Computed values

We ran r2SCAN on the H-lanthanum borate(11-1) surface (P21/m) and found that its IP is 6.1 eV.

When the (111) surface of Zr3WN6 (Ia-3) is calculated with r2SCAN, the IP is 5.3 eV.